V6Ni3Pt in Amm2 by PBEsol (remark: doubtful: the cell and its end members may not have kept one structure) => energy of mixing from V3Ni2 and V3Pt2 in the I4/mmm structure -3.922 meV/atom
V3NiPt in Cmcm by SOGGA (remark: doubtful: the cell and its end members may not have kept one structure) => energy of mixing from V3Ni2 and V3Pt2 in the I4/mmm structure -21.16 meV/atom